Calculated properties

Within binary-encounter-Bethe (BEB) theory on G0W0 levels//ωB97X-D3(BJ), gaseous Sn(NEtMe)4 (name: tetrakis(ethylmethylamido)tin) (remark: not checked against measurements) is found to have a Maxwellian EII rate coefficient at kT_e = 2 eV of 1.9e-15 m³/s, a Maxwellian EII rate coefficient at kT_e = 3 eV of 1.3e-14 m³/s, a Maxwellian EII rate coefficient at kT_e = 5 eV of 7.4e-14 m³/s and a Maxwellian EII rate coefficient at kT_e = 10 eV of 3.6e-13 m³/s. Within binary-encounter-Bethe (BEB) theory on Hartree-Fock orbitals with an ωB97M-V threshold, gaseous RhBr(CO) (name: bromo(carbonyl)rhodium) (remark: not checked against measurements) is found to have a Maxwellian EII rate coefficient at kT_e = 2 eV of 5.1e-16 m³/s. Within binary-encounter-Bethe (BEB) theory on G0W0 levels//ωB97X-D3(BJ), gaseous Cr(C2H4)(CO)4 (name: tetracarbonyl(ethylene)chromium) (remark: not checked against measurements) is found to have a Maxwellian EII rate coefficient at kT_e = 2 eV of 7.6e-16 m³/s, a Maxwellian EII rate coefficient at kT_e = 3 eV of 4.7e-15 m³/s, a Maxwellian EII rate coefficient at kT_e = 5 eV of 2.7e-14 m³/s and a Maxwellian EII rate coefficient at kT_e = 10 eV of 1.4e-13 m³/s. gaseous FeO(OH) (name: hydroxooxoiron) was studied in binary-encounter-Bethe (BEB) theory on Hartree-Fock orbitals with an ωB97M-V threshold (remark: not checked against measurements; its ionization threshold is unsure; a ground state's spin is unsure), where its Maxwellian EII rate coefficient at kT_e = 2 eV equals 8.2e-17 m³/s and its Maxwellian EII rate coefficient at kT_e = 3 eV equals 8e-16 m³/s. gaseous RuOF (name: fluorooxoruthenium) was studied in binary-encounter-Bethe (BEB) theory on G0W0 levels//ωB97X-D3(BJ) (remark: not checked against measurements; a ground state's spin is unsure), where its Maxwellian EII rate coefficient at kT_e = 2 eV equals 2.4e-16 m³/s, its Maxwellian EII rate coefficient at kT_e = 3 eV equals 1.8e-15 m³/s, its Maxwellian EII rate coefficient at kT_e = 5 eV equals 1.1e-14 m³/s and its Maxwellian EII rate coefficient at kT_e = 10 eV equals 5.4e-14 m³/s. Within binary-encounter-Bethe (BEB) theory on G0W0 levels//ωB97X-D3(BJ), gaseous Hf(GeH3)Cl3 (name: trichloro(germyl)hafnium) (remark: not checked against measurements) is found to have a Maxwellian EII rate coefficient at kT_e = 2 eV of 4.4e-16 m³/s, a Maxwellian EII rate coefficient at kT_e = 3 eV of 4e-15 m³/s, a Maxwellian EII rate coefficient at kT_e = 5 eV of 2.8e-14 m³/s and a Maxwellian EII rate coefficient at kT_e = 10 eV of 1.4e-13 m³/s. gaseous SiCl(OMe) (name: chloro(methoxo)silicon) was studied in binary-encounter-Bethe (BEB) theory on G0W0 levels//ωB97X-D3(BJ) (remark: not checked against measurements), where its Maxwellian EII rate coefficient at kT_e = 2 eV equals 2.8e-16 m³/s, its Maxwellian EII rate coefficient at kT_e = 3 eV equals 2.3e-15 m³/s, its Maxwellian EII rate coefficient at kT_e = 5 eV equals 1.5e-14 m³/s and its Maxwellian EII rate coefficient at kT_e = 10 eV equals 8e-14 m³/s. gaseous TiCl3(NH2) (name: amidotrichlorotitanium) was studied in binary-encounter-Bethe (BEB) theory on G0W0 levels//ωB97X-D3(BJ) (remark: not checked against measurements), where its Maxwellian EII rate coefficient at kT_e = 2 eV equals 3e-16 m³/s, its Maxwellian EII rate coefficient at kT_e = 3 eV equals 2.9e-15 m³/s, its Maxwellian EII rate coefficient at kT_e = 5 eV equals 2.1e-14 m³/s and its Maxwellian EII rate coefficient at kT_e = 10 eV equals 1.1e-13 m³/s. gaseous WCl5(NCO) (name: pentachloro(isocyanato)tungsten) was studied in binary-encounter-Bethe (BEB) theory on G0W0 levels//ωB97X-D3(BJ) (remark: not checked against measurements), where its Maxwellian EII rate coefficient at kT_e = 2 eV equals 4.6e-16 m³/s, its Maxwellian EII rate coefficient at kT_e = 3 eV equals 4.5e-15 m³/s, its Maxwellian EII rate coefficient at kT_e = 5 eV equals 3.3e-14 m³/s and its Maxwellian EII rate coefficient at kT_e = 10 eV equals 1.8e-13 m³/s. gaseous Pt(cod) (name: (1,5-cyclooctadiene)platinum) was studied in binary-encounter-Bethe (BEB) theory on G0W0 levels//ωB97X-D3(BJ) (remark: not checked against measurements), where its Maxwellian EII rate coefficient at kT_e = 2 eV equals 1.9e-15 m³/s, its Maxwellian EII rate coefficient at kT_e = 3 eV equals 1.1e-14 m³/s, its Maxwellian EII rate coefficient at kT_e = 5 eV equals 5.8e-14 m³/s and its Maxwellian EII rate coefficient at kT_e = 10 eV equals 2.5e-13 m³/s. Within binary-encounter-Bethe (BEB) theory on G0W0 levels//ωB97X-D3(BJ), gaseous Si(SH)3 (name: tris(sulfanyl)silicon) (remark: not checked against measurements) is found to have a Maxwellian EII rate coefficient at kT_e = 2 eV of 7.7e-16 m³/s, a Maxwellian EII rate coefficient at kT_e = 3 eV of 5.3e-15 m³/s, a Maxwellian EII rate coefficient at kT_e = 5 eV of 3e-14 m³/s and a Maxwellian EII rate coefficient at kT_e = 10 eV of 1.4e-13 m³/s. Within binary-encounter-Bethe (BEB) theory on G0W0 levels//ωB97X-D3(BJ), gaseous Ir(MeCp)2 (name: bis(methylcyclopentadienyl)iridium) (remark: not checked against measurements) is found to have a Maxwellian EII rate coefficient at kT_e = 2 eV of 4.8e-15 m³/s, a Maxwellian EII rate coefficient at kT_e = 3 eV of 2e-14 m³/s, a Maxwellian EII rate coefficient at kT_e = 5 eV of 8.4e-14 m³/s and a Maxwellian EII rate coefficient at kT_e = 10 eV of 3.4e-13 m³/s. Within binary-encounter-Bethe (BEB) theory on G0W0 levels//ωB97X-D3(BJ), gaseous ZrCl3(hfac) (name: trichloro(hexafluoroacetylacetonato)zirconium) (remark: not checked against measurements) is found to have a Maxwellian EII rate coefficient at kT_e = 2 eV of 3.5e-16 m³/s, a Maxwellian EII rate coefficient at kT_e = 3 eV of 3.7e-15 m³/s, a Maxwellian EII rate coefficient at kT_e = 5 eV of 2.9e-14 m³/s and a Maxwellian EII rate coefficient at kT_e = 10 eV of 1.7e-13 m³/s. Within binary-encounter-Bethe (BEB) theory on G0W0 levels//ωB97X-D3(BJ), gaseous BMe2(SiCl3) (name: dimethyl(trichlorosilyl)borane) (remark: not checked against measurements) is found to have a Maxwellian EII rate coefficient at kT_e = 2 eV of 3.6e-16 m³/s, a Maxwellian EII rate coefficient at kT_e = 3 eV of 3.6e-15 m³/s, a Maxwellian EII rate coefficient at kT_e = 5 eV of 2.7e-14 m³/s and a Maxwellian EII rate coefficient at kT_e = 10 eV of 1.5e-13 m³/s. gaseous Cu(vtms) (name: (vinyltrimethylsilane)copper) was studied in binary-encounter-Bethe (BEB) theory on G0W0 levels//ωB97X-D3(BJ) (remark: not checked against measurements), where its Maxwellian EII rate coefficient at kT_e = 2 eV equals 2.1e-15 m³/s, its Maxwellian EII rate coefficient at kT_e = 3 eV equals 9.5e-15 m³/s, its Maxwellian EII rate coefficient at kT_e = 5 eV equals 4.3e-14 m³/s and its Maxwellian EII rate coefficient at kT_e = 10 eV equals 1.8e-13 m³/s. gaseous Ni(CO)4 (name: tetracarbonylnickel) was studied in binary-encounter-Bethe (BEB) theory on G0W0 levels//ωB97X-D3(BJ) (remark: not checked against measurements), where its Maxwellian EII rate coefficient at kT_e = 2 eV equals 3.6e-16 m³/s, its Maxwellian EII rate coefficient at kT_e = 3 eV equals 2.4e-15 m³/s, its Maxwellian EII rate coefficient at kT_e = 5 eV equals 1.5e-14 m³/s and its Maxwellian EII rate coefficient at kT_e = 10 eV equals 8.4e-14 m³/s.